DFT results

formula & method & remark & thermochemical threshold energy at 0 K [eV] \\
\hline
gas-phase dissociative electron attachment e⁻ + InCl2(NHtBu) → InCl2 + NHtBu⁻ & PBE0-D3(BJ)//ωB97X-D3(BJ) & not checked against measurements & 1.97 \\
dissociation of an isolated SnH$_2$F molecule into SnH$_2$ and F⁻ upon capture of a free electron & CCSD(T)//ωB97X-D3(BJ) & not checked against measurements & 0.51 \\
the gas-phase dissociative ionization e⁻ + ZrF(OH)3 → ZrF(OH)2⁺ + OH + 2 e⁻ & B2GP-PLYP-D3(BJ)//ωB97X-D3(BJ) & not checked against measurements & 12.28 \\
the gas-phase dissociative electron attachment e⁻ + RuF2(OH) → RuF(OH) + F⁻ & ωB97M-V//ωB97X-D3(BJ) & not checked against measurements & 0.18 \\